First-principles data

HfGe3O8 (Cc) was studied in PBEsol, where its energy difference ΔE with respect to the P2 ordered configuration equals 8.154 meV per atom.